DFT results

Compound, Space group, Case, Theory, Remark, Result
free-standing (011) slab of antipolar orthorhombic (Pbca) ZrO2 with 8 cation layers, -, "orientation given for a 10.1 × 5.3 × 5.1 Å bulk cell, each surface carrying 3 adsorbed H2O per 74 Å²", r2SCAN+rVV10, not checked against measurements; sensitive to the arrangement of H; the k-mesh can miss a band edge, "electron affinity from the bulk band edge for the surface with the higher vacuum level 2.41 eV; χ (bulk CBM, lower-E_vac side) 2.39 eV"
m-phase ZrO2 (P21/c) containing barium at 3.12% and tantalum at 6.25% of all cations, -, "fully relaxed Zr29Ta2BaO64 supercell, one special quasi-random structure", r2SCAN+rVV10, -, CN_eff(Ta) 6.7; mean bond length at Ta sites 2.048 Å; CN_eff(Zr) 6.7; mean bond length at Zr sites 2.143 Å; CN_eff(Ba) 6.7; mean bond length at Ba sites 2.485 Å
rutile GeO2, P42/mnm, "Y on Ge's site, in its lowest form at each charge", r²SCAN, not checked against measurements, "relaxation volume of the defect with charge -1, electron chemical potential at the VBM 16.7 Å^3; ΔV_rel (q = -1, EF = EC) 8.5 Å^3; rate of change of the formation energy with equibiaxial tensile strain in (001), charge -1, Fermi level at the top of the valence band -263 meV/%; first derivative of the defect formation energy with respect to tensile strain, [100] uniaxial stress, q = -1, Fermi level pinned at the top of the valence band -70 meV/%"
rock salt GaN with Zr on 18.8% of the cation sites and compensating vacancies on 6.25% of the cation sites, -, "stress-free, one quasi-random Ga36Zr9N48 cell", PBEsol, not checked against measurements, a lattice parameter 4.324 Å